Calculated properties

| crystal | space group | theory | density [g/cm³] | mean nearest-neighbour (NN) spacing [angstrom] | lattice constant a [angstrom] | length of lattice vector c [angstrom] |
|---|---|---|---|---|---|---|
| LiAlI4 | I41md | PBE+D3(BJ) | 4.122 | 2.564 | 8.344 | 25.06 |